SOGGA predicts that a Va_Cu^{0} center in Pd6CuGa (space group P4/mmm) (32-atom supercell) has a near-Fermi-level density of states (DOS, window half-width ≈ 0.4 eV) of 0.957 states/eV per atom.
r2SCAN predicts that the (100) surface of Au2CuIn (space group I4/mmm) (film 8.3 angstroms in thickness) has a near-Fermi-level density of states (DOS, window half-width ≈ 0.2 eV) of 0.309 states/eV per atom.
HSE06 predicts that the (001) surface of TlHfS2Cl (space group P2_1/m) (film 8.4 angstroms in thickness) has a surface formation energy of 0.07 J m-2.
r2SCAN+D3(BJ)-ATM gives the (100) surface of Ruddlesden-Popper Ba2ZrO4 (film 4.2 angstroms in thickness) an ionization potential (IP) of 3.97 eV.